crystal & space group & system & theory & ionization energy [eV] \\
\hline
trigonal GaAlN$_{2}$ & P3m1 & (11$\bar{2}$0) face, t$_{film}$ = 9.5 Å & LDA & 6.10 \\
trigonal HfSiC$_{2}$ & P3m1 & (11$\bar{2}$0) face, t$_{film}$ = 10.0 Å & PBEsol & 3.80 \\